Crystal & Theory & Remark & n-type Schottky barrier [eV] & p-type Schottky barrier [eV] \\
\hline
NiSi–SiGe(110) interface & r2SCAN with HSE06 band edges & - & 0.63 & 0.40 \\
P6/mmm LaZn5(10-10) on I-42d MgGeP2(110) & r2SCAN+rVV10 with HSE06 band edges & this method failed a lab check: a barrier's change between two metals on one substrate & 0.70 & 1.38 \\